DFT results

[r2SCAN] Co6MnTi (space group #123) (remark: doubtful): net magnetic moment = 1.45 μB/atom
[rVV10] C18H16N2O4 (space group P-1), at 3 GPa (remark: doubtful): hole mass (harmonic mean over directions) = 4.092 m_e
[r2SCAN] GaBSi4As2 (space group I-4), on the lattice of GaBSi4P2: mean distance to the nearest neighbour = 2.125 Å, mean distance from the As site to its 4 nearest neighbours = 2.366 Å
[HSE06] Cu3MoS4 (space group #46): density of states within about 0.4 eV of the Fermi level = 0.219 states/eV per atom
[SevenNet-0 (machine-learned potential)] CZr3 (space group #182): bulk modulus = 109 GPa
[r2SCAN] NiTa4 (space group #87): calculated band gap = 0.00 eV
[PET-OMAD-S (machine-learned potential)] Mg5SSe5Zn (space group #146): shear modulus (Hill average) = 15.06 GPa, Young's modulus (Hill average) = 41.08 GPa, elastic constant C11 = 72.23 GPa, elastic constant C12 = 43.95 GPa, elastic constant C13 = 36.89 GPa, elastic constant C33 = 72.95 GPa
[LDA] Cu5NiPt4 (space group #123), +2% biaxial strain in the (001) plane: net magnetic moment = 0.03 μB/atom
[MACE-MPA-0 (machine-learned potential)] Mn2V (space group #227): volume = 11.7 Å³/atom
[HSE06] Br5ClCrCs2 (space group #107), +1.2% biaxial strain in the (001) plane: net magnetic moment = 0.22 μB/atom
[optB86b-vdW] C12H9NOS2 (space group #14), at 2 GPa: calculated band gap = 2.46 eV
[HSE12s] ScV2 (space group #191): calculated band gap = 0.00 eV
[PBEsol+DMFT] C2GeNb2Sn (space group #119): largest lasting moment of a d shell in the paramagnet = 0.200 μB, largest instantaneous moment of a d shell = 1.710 μB, mass enhancement of the quasiparticles = 1.115
[HISS] Ir2NiSn (space group #123): lowest optical phonon at the zone centre (negative if imaginary) = 112.8 cm⁻¹
[PBEsol] BaMnSb2O8 (space group C2/m): volume = 14.9 Å³/atom
[r2SCAN] BaCrF6 (space group #225): formation energy = -3.29 eV/atom
[rVV10] Pt3Pd4Cu (space group I4/mmm), at 15 GPa: volume = 14.4 Å³/atom
[MACE-MPA-0 (machine-learned potential)] AlMoNb2 (space group #71): bulk modulus = 168 GPa
[PBEsol] GeHfRu (space group #189): formation energy = -0.78 eV/atom
[LDA] NbW2B6 (space group R-3m): calculated band gap = 0.00 eV
[r2SCAN] CuGaPd4 (space group #12): volume = 14.2 Å³/atom
[HSE06] CoMoNb (space group #1) (remark: doubtful: it includes the strain energy of another functional's geometry): energy relative to the I4mm order = 78.90 meV/atom
[vdW-DF-cx] CaLi4Sr5 (space group #123): density of states within about 0.2 eV of the Fermi level = 0.864 states/eV per atom
[PBEsol] LaLuMgO4 (space group #39), at 4 GPa: mean electron effective mass = 1.17 m_e
[PET-OMat-S (machine-learned potential)] AgPt6Zr (space group #123): volume = 16.3 Å³/atom
[PBEsol] AsPTa2 (space group #44), Imm2 order with 17% unlike pairs: formation energy = -0.80 eV/atom
[r2SCAN] ScBiO3 (space group P-3m1): hole mass (harmonic mean over directions) = 1.021 m_e
[PBEsol] PdPb3P4 (space group I-42m): volume = 26.2 Å³/atom
[PBEsol] BaNiPb2 (space group #63), +1% uniaxial strain along [100]: density of states within about 0.2 eV of the Fermi level = 0.684 states/eV per atom, energy relative to the unstrained cell = 0.470 meV/atom, uniaxial stress, positive in tension = 0.536 GPa
[PBEsol+DMFT] HfMn3Ta2 (space group #123): largest lasting moment of a d shell in the paramagnet = 0.231 μB, largest instantaneous moment of a d shell = 1.794 μB, mass enhancement of the quasiparticles = 1.317
[HSE06] Mo5Fe3Ni2 (space group Cm), at 10 GPa: volume = 13.3 Å³/atom
[WC] Au4Pd4Zr (space group #139): calculated band gap = 0.00 eV